Within DFT (PBEsol), an Al-on-Ni substitution (site 2 of 4) in Ni-Zn compound Ni₇Zn₃ in C2/m, No. 12 (14.3% Al substitution) is found to have a lattice parameter a of 12.85 Å, a unit-cell edge length b of 3.508 Å, a c lattice constant of 5.121 Å, an average distance from the impurity site to the 12 nearest atoms of 2.540 Å and a change in average atomic volume of 3.166 %.